Computed values

compound	space group	system	method	mean lattice thermal conductivity at 300 K by the Boltzmann equation in a learned potential [W/(m K)]	lattice thermal conductivity in its best direction at 300 K by the Boltzmann equation in a learned potential [W/(m K)]	lattice thermal conductivity in its worst direction at 300 K by the Boltzmann equation in a learned potential [W/(m K)]	ratio of the best direction's lattice thermal conductivity to the worst's at 300 K by the Boltzmann equation in a learned potential	mean lattice thermal conductivity with one isotope of each element at 300 K by the Boltzmann equation in a learned potential [W/(m K)]	mean width of the phonons, as a share of their frequency, at 300 K by the Boltzmann equation in a learned potential [%]
Ba₆Lu₂Te₃O₁₈	No. 166	temperature: 300	Boltzmann equation in PET-MAD, on a structure that the potential relaxed and DFT didn't	2.52	2.68	2.21	1.22	2.59	1.79